First-principles data

Crystal; Symmetry; Case; Functional; Orientation-averaged phonon thermal conductivity at room temperature from the Boltzmann transport equation using r²SCAN and a modified mass for one element [W/mK]; Phonon thermal conductivity κph in the highest-κ direction at room temperature, from the Boltzmann equation with r2SCAN and a modified mass for one element [W/mK]; Lattice thermal conductivity along the least conductive direction at room temperature (BTE, r2SCAN, one element's atomic mass modified) [W/mK]; Lattice thermal conductivity anisotropy κ_max/κ_min at room temperature with one element's mass changed (BTE, r2SCAN); r2SCAN BTE isotope-pure κph at room temperature, averaged over directions, with one element assigned a different mass [W/mK]; Average frequency-normalised phonon broadening at room temperature from Boltzmann transport in r2SCAN with a modified mass for one element [%]
LiZnVO4; Cmcm; temperature: 300, mass of: Zn, mass: 24.3; Boltzmann equation in r2SCAN, with Zn's mass set to 24.3; 5.11; 5.26; 4.93; 1.07; 5.13; 5.0